MoV2Ti3 (#65) | SCAN+rVV10 (remark: not the ground state; doubtful) | density of electronic states g(E) within roughly 0.4 eV on either side of the Fermi level 1.473 states/eV per atom
Ti2CAs (#166), vanadium incorporated on the titanium sublattice, on 1 of 14 sublattice sites | DFT-PBEsol | density of electronic states g(E) within roughly 0.4 eV on either side of the Fermi level 0.650 states/eV per atom
NiCu6Zn (P4/mmm), Li substituting for Cu (site 1 of 2), 1 in 24 | DFT-PBEsol | density of electronic states g(E) within roughly 0.4 eV on either side of the Fermi level 0.364 states/eV per atom
ordered Zr0.25Ti0.75PtPd2 (#139) | r2SCAN+SOC (remark: doubtful: the average over energy may be far from the value at the Fermi level itself, and can even change the other way) | density of electronic states g(E) within roughly 0.4 eV on either side of the Fermi level 0.561 states/eV per atom